Calculated properties

Formula  Space group  Case  Functional  Remark  Result
monoclinic hafnium oxide  -  pair made of a Ta-for-Hf substitution and a S-for-O substitution, in its lowest form at each charge  r2SCAN  the supercell may bias an open shell's anisotropy; not checked against measurements  lowest principal value of the force dipole tensor at defect charge q = 0 (positive when it dilates the crystal) -3.4 eV; second-largest principal component of the elastic dipole tensor for charge state 0 (positive if the defect expands the lattice) 4.8 eV; maximum eigenvalue of the elastic dipole tensor P_ij for q = 0 (positive = expansive) 18.8 eV
diamond cubic silicon  -  pair made of substitutional Te and substitutional Se, in its lowest form at each charge  HSE06  -  lowest principal value of the force dipole tensor at defect charge q = 0 (positive when it dilates the crystal) 8.5 eV; second-largest principal component of the elastic dipole tensor for charge state 0 (positive if the defect expands the lattice) 8.5 eV; maximum eigenvalue of the elastic dipole tensor P_ij for q = 0 (positive = expansive) 10.9 eV
HfZrO4 (HZO)  Pc  pair made of an Y-for-Zr substitution and a Sc-for-Hf substitution, an ordered alloy, in its lowest form at each charge  r2SCAN  the pair may not be bound; not checked against measurements  min eig(P_ij), elastic dipole tensor, q = -2, E_F − E_VBM = 0 (positive for expansion) 5.1 eV; P_2 (principal elastic dipole components ordered P_1 ≤ P_2 ≤ P_3, positive = expansive), q = -2, E_F = E_VBM 12.2 eV; highest principal component of the elastic dipole tensor, P_max (charge state -2, Fermi level at the valence band maximum, positive for expansion of the host) 15.4 eV
cubic Y2O3  Ia-3  Al on Y's site next to F on O's site, in its lowest form at each charge  r2SCAN  not checked against measurements  min eig(P_ij), elastic dipole tensor, q = -1, E_F − E_VBM = 0 (positive for expansion) -4.2 eV; P_2 (principal elastic dipole components ordered P_1 ≤ P_2 ≤ P_3, positive = expansive), q = -1, E_F = E_VBM -1.7 eV; highest principal component of the elastic dipole tensor, P_max (charge state -1, Fermi level at the valence band maximum, positive for expansion of the host) 10.4 eV